[r2SCAN meta-GGA] CaMg2 [P63/mmc]: heat of formation = -0.1 eV atom⁻¹; vs experiment: formation enthalpy -39.4 kJ/mol (Laves phase, 298 K, acid solution calorimetry)
[PET-OMATPES (a learned potential that was trained on r2SCAN), at its own relaxed structure and not DFT's] Zr5Ge3 [#193]: heat of formation = -0.9 eV atom⁻¹
[DFT-LDA] Cr5Ge3 [#140]: heat of formation = 0.0 eV atom⁻¹
[vdW-DF2] Cs2HfF6 [#164]: heat of formation = -3.7 eV atom⁻¹